Calculated properties

According to r2SCAN+SOC, the (0 0 1) surface plane of tetragonal TiTaSb (I4/mmm) (14.3 Å slab) has a work function of 3.51 eV.